Relaxed structures from a DFT study of these cases:
- a 2-atom Fe cluster on Co(0001)
- a single Fe adatom on Co(0001)
- a 3-atom Fe cluster on Co(0001)
- a 4-atom Fe cluster on Co(0001)
- a 5-atom Fe cluster on Co(0001)
- a 6-atom Fe cluster on Co(0001)

They can include metastable forms and reference structures, such as a clean host or a free molecule. Learned potentials proposed many of the starting structures, and made any amorphous part.

A slab (Co64Fe, net moment 114.1 μB), relaxed in RPBE with the first 32 atoms held:
65
Lattice="10.0624 0 0 5.0312 8.7143 0 0 0 25.014" pbc="T T F"
Co 0 0 2.042
Co 2.516 0 2.042
Co 5.031 0 2.042
Co 7.547 0 2.042
Co 1.258 2.179 2.042
Co 3.773 2.179 2.042
Co 6.289 2.179 2.042
Co 8.804 2.179 2.042
Co 2.516 4.357 2.042
Co 5.031 4.357 2.042
Co 7.547 4.357 2.042
Co 10.062 4.357 2.042
Co 3.773 6.536 2.042
Co 6.289 6.536 2.042
Co 8.804 6.536 2.042
Co 11.32 6.536 2.042
Co 2.516 1.452 4.087
Co 5.031 1.452 4.087
Co 7.547 1.452 4.087
Co 10.062 1.452 4.087
Co 3.773 3.631 4.087
Co 6.289 3.631 4.087
Co 8.804 3.631 4.087
Co 11.32 3.631 4.087
Co 5.031 5.81 4.087
Co 7.547 5.81 4.087
Co 10.062 5.81 4.087
Co 12.578 5.81 4.087
Co 6.289 7.988 4.087
Co 8.804 7.988 4.087
Co 11.32 7.988 4.087
Co 13.836 7.988 4.087
Co 0.001 0.001 6.185
Co 2.515 0 6.173
Co 7.548 0 6.172
Co 3.771 2.181 6.176
Co 6.292 2.181 6.176
Co 8.813 2.173 6.162
Co 11.313 2.173 6.162
Co 5.032 4.358 6.172
Co 7.546 4.368 6.162
Co 10.063 4.358 6.186
Co 12.58 4.367 6.162
Co 3.774 6.536 6.185
Co 6.29 6.536 6.185
Co 8.796 6.533 6.162
Co 11.33 6.532 6.162
Co 10.063 8.711 6.176
Co 2.518 1.451 8.133
Co 5.031 1.452 8.127
Co 7.545 1.451 8.133
Co 3.776 3.63 8.133
Co 6.287 3.63 8.133
Co 5.031 5.807 8.137
Co 6.291 7.989 8.137
Co 8.804 7.991 8.133
Co 11.321 7.991 8.133
Co 13.834 7.989 8.137
Co 10.063 1.47 8.162
Co 8.766 3.609 8.154
Co 11.359 3.609 8.155
Co 7.562 5.801 8.162
Co 12.563 5.801 8.161
Co 10.062 5.855 8.155
Fe 10.062 4.357 9.928

A slab (Co64Fe, net moment 114.2 μB), relaxed in RPBE with the first 32 atoms held:
65
Lattice="10.0624 0 0 5.0312 8.7143 0 0 0 25.014" pbc="T T F"
Co 0 0 2.042
Co 2.516 0 2.042
Co 5.031 0 2.042
Co 7.547 0 2.042
Co 1.258 2.179 2.042
Co 3.773 2.179 2.042
Co 6.289 2.179 2.042
Co 8.804 2.179 2.042
Co 2.516 4.357 2.042
Co 5.031 4.357 2.042
Co 7.547 4.357 2.042
Co 10.062 4.357 2.042
Co 3.773 6.536 2.042
Co 6.289 6.536 2.042
Co 8.804 6.536 2.042
Co 11.32 6.536 2.042
Co 2.516 1.452 4.087
Co 5.031 1.452 4.087
Co 7.547 1.452 4.087
Co 10.062 1.452 4.087
Co 3.773 3.631 4.087
Co 6.289 3.631 4.087
Co 8.804 3.631 4.087
Co 11.32 3.631 4.087
Co 5.031 5.81 4.087
Co 7.547 5.81 4.087
Co 10.062 5.81 4.087
Co 12.578 5.81 4.087
Co 6.289 7.988 4.087
Co 8.804 7.988 4.087
Co 11.32 7.988 4.087
Co 13.836 7.988 4.087
Co 5.028 4.36 6.15
Co 10.067 4.36 6.15
Co 2.516 0.001 6.174
Co 5.033 0.003 6.179
Co 10.063 0.003 6.179
Co 3.776 2.179 6.179
Co 6.289 2.179 6.173
Co 8.806 2.179 6.173
Co 11.319 2.179 6.179
Co 2.516 4.357 6.17
Co 7.548 4.358 6.173
Co 3.775 6.537 6.17
Co 6.291 6.535 6.179
Co 8.804 6.535 6.179
Co 11.321 6.536 6.17
Co 12.579 8.71 6.15
Co 2.516 1.453 8.136
Co 3.775 3.631 8.134
Co 11.32 3.631 8.134
Co 5.033 5.809 8.135
Co 10.062 5.809 8.135
Co 12.579 5.81 8.129
Co 6.29 7.989 8.136
Co 8.805 7.989 8.136
Co 11.321 7.99 8.135
Co 13.836 7.99 8.135
Co 7.548 1.42 8.157
Co 5.039 1.457 8.168
Co 10.056 1.457 8.167
Co 6.261 3.648 8.157
Co 8.834 3.648 8.157
Co 7.548 5.802 8.168
Fe 7.547 2.906 9.955

A slab (Co64Fe, net moment 120.1 μB), relaxed in r2SCAN+rVV10 with the first 32 atoms held:
65
Lattice="9.8556 0 0 4.9278 8.5352 0 0 0 24.5" pbc="T T F"
Co 0 0 2
Co 2.464 0 2
Co 4.928 0 2
Co 7.392 0 2
Co 1.232 2.134 2
Co 3.695 2.134 2
Co 6.16 2.134 2
Co 8.623 2.134 2
Co 2.464 4.268 2
Co 4.928 4.268 2
Co 7.392 4.268 2
Co 9.855 4.268 2
Co 3.695 6.402 2
Co 6.16 6.402 2
Co 8.623 6.402 2
Co 11.087 6.402 2
Co 2.464 1.422 4.003
Co 4.928 1.422 4.003
Co 7.392 1.422 4.003
Co 9.855 1.422 4.003
Co 3.695 3.556 4.003
Co 6.16 3.556 4.003
Co 8.623 3.556 4.003
Co 11.087 3.556 4.003
Co 4.928 5.691 4.003
Co 7.392 5.691 4.003
Co 9.855 5.691 4.003
Co 12.32 5.691 4.003
Co 6.16 7.824 4.003
Co 8.623 7.824 4.003
Co 11.087 7.824 4.003
Co 13.552 7.824 4.003
Co 3.692 2.136 6.074
Co 6.164 2.136 6.074
Co 8.63 2.125 6.058
Co 11.082 2.125 6.058
Co 4.928 4.27 6.069
Co 7.388 4.278 6.058
Co 9.856 4.268 6.072
Co 12.324 4.278 6.058
Co 3.698 6.403 6.086
Co 6.158 6.403 6.086
Co 8.613 6.401 6.058
Co 11.098 6.401 6.058
Co 4.928 8.533 6.086
Co 7.39 8.534 6.069
Co 9.856 8.531 6.074
Co 12.322 8.534 6.069
Co 2.465 1.421 7.997
Co 4.928 1.423 7.991
Co 7.391 1.421 7.997
Co 9.856 1.447 8.022
Co 8.591 3.538 8
Co 11.12 3.538 8
Co 3.698 3.557 7.997
Co 6.158 3.557 7.997
Co 4.928 5.689 8
Co 7.413 5.678 8.022
Co 9.856 5.728 8
Co 12.298 5.678 8.022
Co 6.161 7.825 8
Co 8.623 7.826 7.997
Co 11.089 7.826 7.997
Co 13.551 7.825 8
Fe 9.856 4.268 9.766

A slab (Co64Fe2, net moment 117.4 μB), relaxed in RPBE with the first 32 atoms held:
66
Lattice="10.0624 0 0 5.0312 8.7143 0 0 0 25.014" pbc="T T F"
Co 0 0 2.042
Co 2.516 0 2.042
Co 5.031 0 2.042
Co 7.547 0 2.042
Co 1.258 2.179 2.042
Co 3.773 2.179 2.042
Co 6.289 2.179 2.042
Co 8.804 2.179 2.042
Co 2.516 4.357 2.042
Co 5.031 4.357 2.042
Co 7.547 4.357 2.042
Co 10.062 4.357 2.042
Co 3.773 6.536 2.042
Co 6.289 6.536 2.042
Co 8.804 6.536 2.042
Co 11.32 6.536 2.042
Co 2.516 1.452 4.087
Co 5.031 1.452 4.087
Co 7.547 1.452 4.087
Co 10.062 1.452 4.087
Co 3.773 3.631 4.087
Co 6.289 3.631 4.087
Co 8.804 3.631 4.087
Co 11.32 3.631 4.087
Co 5.031 5.81 4.087
Co 7.547 5.81 4.087
Co 10.062 5.81 4.087
Co 12.578 5.81 4.087
Co 6.289 7.988 4.087
Co 8.804 7.988 4.087
Co 11.32 7.988 4.087
Co 13.836 7.988 4.087
Co 3.768 2.184 6.139
Co 5.029 0.004 6.169
Co 7.552 0 6.169
Co 1.267 2.177 6.178
Co 6.287 2.183 6.169
Co 8.804 2.191 6.154
Co 2.524 4.354 6.178
Co 5.033 4.368 6.17
Co 7.549 4.36 6.178
Co 10.058 4.363 6.16
Co 3.788 6.535 6.155
Co 6.293 6.537 6.196
Co 8.806 6.537 6.178
Co 11.312 6.534 6.155
Co 5.042 8.705 6.154
Co 7.541 8.712 6.171
Co 10.012 1.417 8.13
Co 5.037 1.451 8.126
Co 7.541 1.451 8.124
Co 6.294 3.63 8.134
Co 7.554 5.808 8.14
Co 12.585 5.873 8.132
Co 8.81 7.989 8.134
Co 11.321 7.996 8.125
Co 13.838 7.989 8.13
Co 2.555 1.439 8.182
Co 3.809 3.607 8.178
Co 8.812 3.619 8.152
Co 11.291 3.65 8.201
Co 5.02 5.804 8.163
Co 10.078 5.812 8.151
Co 6.291 8.004 8.163
Fe 11.252 2.12 9.962
Fe 12.601 4.44 9.962

A slab (Co64Fe2, net moment 117.6 μB), relaxed in RPBE with the first 32 atoms held:
66
Lattice="10.0624 0 0 5.0312 8.7143 0 0 0 25.014" pbc="T T F"
Co 0 0 2.042
Co 2.516 0 2.042
Co 5.031 0 2.042
Co 7.547 0 2.042
Co 1.258 2.179 2.042
Co 3.773 2.179 2.042
Co 6.289 2.179 2.042
Co 8.804 2.179 2.042
Co 2.516 4.357 2.042
Co 5.031 4.357 2.042
Co 7.547 4.357 2.042
Co 10.062 4.357 2.042
Co 3.773 6.536 2.042
Co 6.289 6.536 2.042
Co 8.804 6.536 2.042
Co 11.32 6.536 2.042
Co 2.516 1.452 4.087
Co 5.031 1.452 4.087
Co 7.547 1.452 4.087
Co 10.062 1.452 4.087
Co 3.773 3.631 4.087
Co 6.289 3.631 4.087
Co 8.804 3.631 4.087
Co 11.32 3.631 4.087
Co 5.031 5.81 4.087
Co 7.547 5.81 4.087
Co 10.062 5.81 4.087
Co 12.578 5.81 4.087
Co 6.289 7.988 4.087
Co 8.804 7.988 4.087
Co 11.32 7.988 4.087
Co 13.836 7.988 4.087
Co 6.286 2.183 6.147
Co 3.776 6.53 6.148
Co 5.031 0.002 6.177
Co 7.549 0.001 6.173
Co 1.263 2.182 6.162
Co 3.777 2.19 6.158
Co 8.798 2.19 6.162
Co 2.526 4.354 6.159
Co 5.034 4.358 6.18
Co 7.549 4.356 6.188
Co 10.054 4.353 6.166
Co 6.29 6.538 6.187
Co 8.806 6.537 6.172
Co 11.322 6.534 6.177
Co 5.037 8.703 6.162
Co 7.539 8.709 6.165
Co 5.037 1.452 8.133
Co 6.292 3.629 8.137
Co 5.032 5.813 8.137
Co 7.551 5.812 8.137
Co 10.066 5.812 8.134
Co 12.581 5.814 8.133
Co 8.809 7.988 8.134
Co 2.565 1.435 8.156
Co 10.058 1.449 8.154
Co 7.512 1.463 8.155
Co 3.766 3.627 8.152
Co 8.815 3.625 8.186
Co 11.33 3.681 8.158
Co 6.289 8 8.184
Co 11.326 7.992 8.158
Co 13.827 7.953 8.156
Fe 11.294 2.16 9.941
Fe 8.809 0.734 9.967

A slab (Co64Fe2, net moment 123.7 μB), relaxed in r2SCAN+rVV10 with the first 32 atoms held:
66
Lattice="9.8556 0 0 4.9278 8.5352 0 0 0 24.5" pbc="T T F"
Co 0 0 2
Co 2.464 0 2
Co 4.928 0 2
Co 7.392 0 2
Co 1.232 2.134 2
Co 3.695 2.134 2
Co 6.16 2.134 2
Co 8.623 2.134 2
Co 2.464 4.268 2
Co 4.928 4.268 2
Co 7.392 4.268 2
Co 9.855 4.268 2
Co 3.695 6.402 2
Co 6.16 6.402 2
Co 8.623 6.402 2
Co 11.087 6.402 2
Co 2.464 1.422 4.003
Co 4.928 1.422 4.003
Co 7.392 1.422 4.003
Co 9.855 1.422 4.003
Co 3.695 3.556 4.003
Co 6.16 3.556 4.003
Co 8.623 3.556 4.003
Co 11.087 3.556 4.003
Co 4.928 5.691 4.003
Co 7.392 5.691 4.003
Co 9.855 5.691 4.003
Co 12.32 5.691 4.003
Co 6.16 7.824 4.003
Co 8.623 7.824 4.003
Co 11.087 7.824 4.003
Co 13.552 7.824 4.003
Co 3.693 2.136 6.03
Co 8.616 2.15 6.048
Co 3.712 6.402 6.047
Co 11.07 6.402 6.049
Co 4.937 8.522 6.046
Co 4.921 0.003 6.071
Co 1.241 2.138 6.077
Co 6.154 2.14 6.071
Co 2.466 4.259 6.077
Co 4.929 4.277 6.076
Co 7.389 4.274 6.083
Co 9.848 4.273 6.069
Co 6.163 6.401 6.102
Co 8.618 6.402 6.083
Co 7.385 8.531 6.077
Co 12.325 8.533 6.079
Co 2.488 1.425 8.043
Co 4.924 1.426 7.988
Co 7.383 1.423 7.996
Co 9.805 1.382 7.965
Co 3.708 3.536 8.041
Co 8.632 3.54 8.021
Co 6.161 3.557 8.001
Co 4.909 5.678 8.028
Co 7.395 5.689 8.009
Co 9.875 5.692 8.021
Co 12.33 5.755 7.966
Co 6.162 7.848 8.029
Co 8.624 7.824 8.001
Co 11.083 7.833 7.996
Co 13.552 7.824 8.006
Co 11.06 3.573 8.073
Fe 10.96 2.061 9.801
Fe 12.323 4.411 9.801

A slab (Co64Fe3, net moment 120.9 μB), relaxed in RPBE with the first 32 atoms held:
67
Lattice="10.0624 0 0 5.0312 8.7143 0 0 0 25.014" pbc="T T F"
Co 0 0 2.042
Co 2.516 0 2.042
Co 5.031 0 2.042
Co 7.547 0 2.042
Co 1.258 2.179 2.042
Co 3.773 2.179 2.042
Co 6.289 2.179 2.042
Co 8.804 2.179 2.042
Co 2.516 4.357 2.042
Co 5.031 4.357 2.042
Co 7.547 4.357 2.042
Co 10.062 4.357 2.042
Co 3.773 6.536 2.042
Co 6.289 6.536 2.042
Co 8.804 6.536 2.042
Co 11.32 6.536 2.042
Co 2.516 1.452 4.087
Co 5.031 1.452 4.087
Co 7.547 1.452 4.087
Co 10.062 1.452 4.087
Co 3.773 3.631 4.087
Co 6.289 3.631 4.087
Co 8.804 3.631 4.087
Co 11.32 3.631 4.087
Co 5.031 5.81 4.087
Co 7.547 5.81 4.087
Co 10.062 5.81 4.087
Co 12.578 5.81 4.087
Co 6.289 7.988 4.087
Co 8.804 7.988 4.087
Co 11.32 7.988 4.087
Co 13.836 7.988 4.087
Co 7.547 0 6.168
Co 1.264 2.182 6.169
Co 3.769 2.182 6.169
Co 6.291 2.192 6.153
Co 8.803 2.192 6.153
Co 2.516 4.352 6.169
Co 5.041 4.363 6.157
Co 7.547 4.359 6.188
Co 10.053 4.363 6.157
Co 3.786 6.531 6.154
Co 6.291 6.535 6.188
Co 8.804 6.535 6.188
Co 11.309 6.531 6.153
Co 5.042 8.707 6.153
Co 7.547 8.704 6.157
Co 10.053 8.707 6.153
Co 5.087 1.421 8.134
Co 7.547 1.449 8.131
Co 10.007 1.421 8.134
Co 7.547 5.81 8.14
Co 12.579 5.874 8.134
Co 11.324 7.99 8.131
Co 13.833 7.991 8.131
Co 2.516 1.409 8.203
Co 6.287 3.619 8.155
Co 8.808 3.619 8.154
Co 3.812 3.654 8.203
Co 11.282 3.653 8.202
Co 5.019 5.814 8.154
Co 10.075 5.814 8.155
Co 6.28 7.997 8.155
Co 8.815 7.997 8.154
Fe 3.856 2.133 9.995
Fe 11.239 2.131 9.995
Fe 12.577 4.452 9.995

A slab (Co64Fe3, net moment 120.5 μB), relaxed in RPBE with the first 32 atoms held:
67
Lattice="10.0624 0 0 5.0312 8.7143 0 0 0 25.014" pbc="T T F"
Co 0 0 2.042
Co 2.516 0 2.042
Co 5.031 0 2.042
Co 7.547 0 2.042
Co 1.258 2.179 2.042
Co 3.773 2.179 2.042
Co 6.289 2.179 2.042
Co 8.804 2.179 2.042
Co 2.516 4.357 2.042
Co 5.031 4.357 2.042
Co 7.547 4.357 2.042
Co 10.062 4.357 2.042
Co 3.773 6.536 2.042
Co 6.289 6.536 2.042
Co 8.804 6.536 2.042
Co 11.32 6.536 2.042
Co 2.516 1.452 4.087
Co 5.031 1.452 4.087
Co 7.547 1.452 4.087
Co 10.062 1.452 4.087
Co 3.773 3.631 4.087
Co 6.289 3.631 4.087
Co 8.804 3.631 4.087
Co 11.32 3.631 4.087
Co 5.031 5.81 4.087
Co 7.547 5.81 4.087
Co 10.062 5.81 4.087
Co 12.578 5.81 4.087
Co 6.289 7.988 4.087
Co 8.804 7.988 4.087
Co 11.32 7.988 4.087
Co 13.836 7.988 4.087
Co 8.802 2.194 6.144
Co 5.05 4.371 6.147
Co 8.781 6.545 6.143
Co 11.335 6.53 6.143
Co 5.037 8.688 6.14
Co 2.506 0.009 6.187
Co 1.266 2.161 6.16
Co 3.76 2.17 6.151
Co 6.288 2.182 6.174
Co 2.529 4.372 6.161
Co 7.559 4.362 6.188
Co 10.043 4.361 6.158
Co 3.774 6.524 6.185
Co 6.29 6.535 6.205
Co 10.061 8.713 6.171
Co 12.583 8.713 6.172
Co 5.035 1.45 8.135
Co 7.538 1.448 8.134
Co 10 1.406 8.094
Co 3.839 3.601 8.108
Co 6.314 3.633 8.14
Co 11.318 3.636 8.114
Co 10.058 5.885 8.098
Co 8.794 8.007 8.134
Co 11.321 7.997 8.133
Co 13.827 7.968 8.136
Co 5.021 5.793 8.164
Co 7.571 5.807 8.167
Co 12.557 5.819 8.249
Co 6.282 8.006 8.163
Co 2.524 1.475 8.262
Co 8.815 3.602 8.261
Fe 11.001 2.229 10.028
Fe 2.597 4.13 10.026
Fe 10.167 4.601 10.035

A slab (Co64Fe3, net moment 126.7 μB), relaxed in r2SCAN+rVV10 with the first 32 atoms held:
67
Lattice="9.8556 0 0 4.9278 8.5352 0 0 0 24.5" pbc="T T F"
Co 0 0 2
Co 2.464 0 2
Co 4.928 0 2
Co 7.392 0 2
Co 1.232 2.134 2
Co 3.695 2.134 2
Co 6.16 2.134 2
Co 8.623 2.134 2
Co 2.464 4.268 2
Co 4.928 4.268 2
Co 7.392 4.268 2
Co 9.855 4.268 2
Co 3.695 6.402 2
Co 6.16 6.402 2
Co 8.623 6.402 2
Co 11.087 6.402 2
Co 2.464 1.422 4.003
Co 4.928 1.422 4.003
Co 7.392 1.422 4.003
Co 9.855 1.422 4.003
Co 3.695 3.556 4.003
Co 6.16 3.556 4.003
Co 8.623 3.556 4.003
Co 11.087 3.556 4.003
Co 4.928 5.691 4.003
Co 7.392 5.691 4.003
Co 9.855 5.691 4.003
Co 12.32 5.691 4.003
Co 6.16 7.824 4.003
Co 8.623 7.824 4.003
Co 11.087 7.824 4.003
Co 13.552 7.824 4.003
Co 6.166 2.149 6.047
Co 8.617 2.149 6.047
Co 3.712 6.4 6.047
Co 11.071 6.399 6.048
Co 4.938 8.522 6.048
Co 9.846 8.522 6.047
Co 7.392 0 6.085
Co 1.24 2.138 6.058
Co 3.688 2.139 6.059
Co 2.464 4.259 6.058
Co 4.937 4.273 6.061
Co 7.392 4.272 6.095
Co 9.847 4.273 6.061
Co 6.164 6.399 6.095
Co 8.62 6.399 6.096
Co 7.392 8.525 6.061
Co 4.985 1.389 7.961
Co 7.392 1.42 8.011
Co 9.799 1.39 7.962
Co 6.153 3.539 8.021
Co 8.63 3.539 8.021
Co 4.91 5.693 8.021
Co 7.392 5.69 8.011
Co 9.874 5.693 8.021
Co 12.32 5.756 7.962
Co 6.148 7.838 8.021
Co 8.636 7.838 8.021
Co 11.09 7.825 8.011
Co 13.549 7.825 8.012
Co 2.464 1.397 8.058
Co 3.718 3.57 8.058
Co 11.065 3.569 8.058
Fe 3.812 2.069 9.82
Fe 10.974 2.067 9.82
Fe 12.318 4.4 9.82

A slab (Co64Fe4, net moment 124.1 μB), relaxed in RPBE with the first 32 atoms held:
68
Lattice="10.0624 0 0 5.0312 8.7143 0 0 0 25.014" pbc="T T F"
Co 0 0 2.042
Co 2.516 0 2.042
Co 5.031 0 2.042
Co 7.547 0 2.042
Co 1.258 2.179 2.042
Co 3.773 2.179 2.042
Co 6.289 2.179 2.042
Co 8.804 2.179 2.042
Co 2.516 4.357 2.042
Co 5.031 4.357 2.042
Co 7.547 4.357 2.042
Co 10.062 4.357 2.042
Co 3.773 6.536 2.042
Co 6.289 6.536 2.042
Co 8.804 6.536 2.042
Co 11.32 6.536 2.042
Co 2.516 1.452 4.087
Co 5.031 1.452 4.087
Co 7.547 1.452 4.087
Co 10.062 1.452 4.087
Co 3.773 3.631 4.087
Co 6.289 3.631 4.087
Co 8.804 3.631 4.087
Co 11.32 3.631 4.087
Co 5.031 5.81 4.087
Co 7.547 5.81 4.087
Co 10.062 5.81 4.087
Co 12.578 5.81 4.087
Co 6.289 7.988 4.087
Co 8.804 7.988 4.087
Co 11.32 7.988 4.087
Co 13.836 7.988 4.087
Co 10.053 0.015 6.149
Co 5.016 4.354 6.14
Co 10.067 8.708 6.147
Co 7.54 0.016 6.164
Co 3.758 2.187 6.156
Co 6.309 2.183 6.156
Co 8.799 2.183 6.196
Co 11.309 2.183 6.159
Co 2.518 4.347 6.187
Co 7.579 4.363 6.15
Co 10.076 4.35 6.199
Co 6.303 6.519 6.155
Co 8.812 6.522 6.155
Co 11.321 6.528 6.165
Co 13.837 6.54 6.175
Co 7.556 8.713 6.157
Co 5.024 1.461 8.117
Co 6.31 3.722 8.087
Co 5.027 5.824 8.14
Co 10.083 5.807 8.149
Co 12.59 5.798 8.141
Co 6.222 7.964 8.114
Co 13.822 7.994 8.138
Co 2.472 1.424 8.192
Co 10.054 1.443 8.155
Co 7.534 1.453 8.245
Co 8.803 3.629 8.161
Co 11.354 3.613 8.174
Co 3.829 3.654 8.241
Co 7.548 5.835 8.168
Co 8.83 7.937 8.174
Co 11.357 7.963 8.165
Fe 6.049 2.464 10.012
Fe 7.499 8.481 9.995
Fe 5.059 0.152 10.065
Fe 3.527 2.187 10.128

A slab (Co64Fe4, net moment 124.1 μB), relaxed in RPBE with the first 32 atoms held:
68
Lattice="10.0624 0 0 5.0312 8.7143 0 0 0 25.014" pbc="T T F"
Co 0 0 2.042
Co 2.516 0 2.042
Co 5.031 0 2.042
Co 7.547 0 2.042
Co 1.258 2.179 2.042
Co 3.773 2.179 2.042
Co 6.289 2.179 2.042
Co 8.804 2.179 2.042
Co 2.516 4.357 2.042
Co 5.031 4.357 2.042
Co 7.547 4.357 2.042
Co 10.062 4.357 2.042
Co 3.773 6.536 2.042
Co 6.289 6.536 2.042
Co 8.804 6.536 2.042
Co 11.32 6.536 2.042
Co 2.516 1.452 4.087
Co 5.031 1.452 4.087
Co 7.547 1.452 4.087
Co 10.062 1.452 4.087
Co 3.773 3.631 4.087
Co 6.289 3.631 4.087
Co 8.804 3.631 4.087
Co 11.32 3.631 4.087
Co 5.031 5.81 4.087
Co 7.547 5.81 4.087
Co 10.062 5.81 4.087
Co 12.578 5.81 4.087
Co 6.289 7.988 4.087
Co 8.804 7.988 4.087
Co 11.32 7.988 4.087
Co 13.836 7.988 4.087
Co 3.775 2.17 6.15
Co 8.793 2.195 6.148
Co 6.32 6.54 6.148
Co 13.822 6.532 6.136
Co 5.044 8.697 6.15
Co 7.547 0.004 6.172
Co 1.266 2.178 6.157
Co 6.281 2.193 6.162
Co 5.05 4.361 6.154
Co 7.542 4.362 6.194
Co 10.05 4.362 6.158
Co 12.562 4.365 6.156
Co 8.817 6.53 6.197
Co 11.322 6.525 6.183
Co 7.553 8.702 6.155
Co 10.061 8.707 6.164
Co 9.995 1.422 8.109
Co 7.533 1.458 8.137
Co 3.768 3.642 8.118
Co 5.051 5.893 8.084
Co 11.331 7.978 8.14
Co 13.83 8 8.137
Co 2.53 1.404 8.187
Co 5.067 1.43 8.167
Co 6.279 3.632 8.236
Co 8.798 3.621 8.157
Co 11.278 3.61 8.192
Co 7.545 5.808 8.16
Co 10.094 5.794 8.172
Co 12.634 5.836 8.241
Co 6.289 8.01 8.161
Co 8.823 7.988 8.15
Fe 1.168 1.99 9.99
Fe 4.795 4.624 10.014
Fe 3.795 2.317 10.057
Fe 12.335 4.384 10.125

A slab (Co64Fe4, net moment 123.1 μB), relaxed in RPBE with the first 32 atoms held:
68
Lattice="10.0624 0 0 5.0312 8.7143 0 0 0 25.014" pbc="T T F"
Co 0 0 2.042
Co 2.516 0 2.042
Co 5.031 0 2.042
Co 7.547 0 2.042
Co 1.258 2.179 2.042
Co 3.773 2.179 2.042
Co 6.289 2.179 2.042
Co 8.804 2.179 2.042
Co 2.516 4.357 2.042
Co 5.031 4.357 2.042
Co 7.547 4.357 2.042
Co 10.062 4.357 2.042
Co 3.773 6.536 2.042
Co 6.289 6.536 2.042
Co 8.804 6.536 2.042
Co 11.32 6.536 2.042
Co 2.516 1.452 4.087
Co 5.031 1.452 4.087
Co 7.547 1.452 4.087
Co 10.062 1.452 4.087
Co 3.773 3.631 4.087
Co 6.289 3.631 4.087
Co 8.804 3.631 4.087
Co 11.32 3.631 4.087
Co 5.031 5.81 4.087
Co 7.547 5.81 4.087
Co 10.062 5.81 4.087
Co 12.578 5.81 4.087
Co 6.289 7.988 4.087
Co 8.804 7.988 4.087
Co 11.32 7.988 4.087
Co 13.836 7.988 4.087
Co 2.512 0.013 6.156
Co 5.036 0.003 6.163
Co 7.543 0.003 6.163
Co 10.067 0.012 6.157
Co 1.258 2.181 6.189
Co 3.767 2.184 6.159
Co 6.29 2.174 6.169
Co 8.811 2.183 6.159
Co 2.517 4.359 6.192
Co 5.022 4.355 6.16
Co 7.557 4.355 6.16
Co 10.062 4.358 6.192
Co 6.29 6.536 6.175
Co 8.813 6.528 6.158
Co 11.321 6.527 6.161
Co 13.828 6.528 6.158
Co 11.32 3.634 8.143
Co 6.289 3.678 8.118
Co 5.032 5.811 8.139
Co 7.546 5.811 8.139
Co 6.289 7.987 8.139
Co 8.759 7.966 8.111
Co 13.881 7.968 8.112
Co 2.524 1.439 8.155
Co 10.056 1.44 8.154
Co 5.006 1.463 8.194
Co 7.574 1.46 8.194
Co 3.791 3.631 8.157
Co 8.787 3.63 8.156
Co 10.053 5.827 8.158
Co 12.587 5.828 8.16
Co 11.318 7.963 8.19
Fe 6.293 2.211 10.1
Fe 9.997 8.65 10.098
Fe 12.63 8.636 10.098
Fe 6.287 0.704 11.862

A slab (Co64Fe4, net moment 129.3 μB), relaxed in r2SCAN+rVV10 with the first 32 atoms held:
68
Lattice="9.8556 0 0 4.9278 8.5352 0 0 0 24.5" pbc="T T F"
Co 0 0 2
Co 2.464 0 2
Co 4.928 0 2
Co 7.392 0 2
Co 1.232 2.134 2
Co 3.695 2.134 2
Co 6.16 2.134 2
Co 8.623 2.134 2
Co 2.464 4.268 2
Co 4.928 4.268 2
Co 7.392 4.268 2
Co 9.855 4.268 2
Co 3.695 6.402 2
Co 6.16 6.402 2
Co 8.623 6.402 2
Co 11.087 6.402 2
Co 2.464 1.422 4.003
Co 4.928 1.422 4.003
Co 7.392 1.422 4.003
Co 9.855 1.422 4.003
Co 3.695 3.556 4.003
Co 6.16 3.556 4.003
Co 8.623 3.556 4.003
Co 11.087 3.556 4.003
Co 4.928 5.691 4.003
Co 7.392 5.691 4.003
Co 9.855 5.691 4.003
Co 12.32 5.691 4.003
Co 6.16 7.824 4.003
Co 8.623 7.824 4.003
Co 11.087 7.824 4.003
Co 13.552 7.824 4.003
Co 9.838 0.018 6.042
Co 4.907 4.27 6.034
Co 7.425 4.275 6.046
Co 7.402 8.531 6.048
Co 9.858 8.531 6.04
Co 7.39 0.016 6.06
Co 3.681 2.145 6.059
Co 6.18 2.134 6.053
Co 8.617 2.139 6.099
Co 11.077 2.136 6.058
Co 2.462 4.257 6.089
Co 9.87 4.258 6.103
Co 6.176 6.376 6.053
Co 8.633 6.385 6.059
Co 11.09 6.393 6.065
Co 13.551 6.406 6.084
Co 6.179 3.646 7.918
Co 6.083 7.804 7.942
Co 2.433 1.381 8.04
Co 4.921 1.427 7.968
Co 9.852 1.413 8.017
Co 8.62 3.543 8.025
Co 11.126 3.537 8.042
Co 4.928 5.71 8.015
Co 7.396 5.717 8.046
Co 9.883 5.691 8.014
Co 12.329 5.673 8.015
Co 8.643 7.781 8.028
Co 11.129 7.809 8.017
Co 13.536 7.827 8.012
Co 7.367 1.422 8.119
Co 3.77 3.577 8.094
Fe 5.911 2.443 9.848
Fe 7.297 8.26 9.82
Fe 4.96 0.133 9.888
Fe 3.411 2.156 9.953
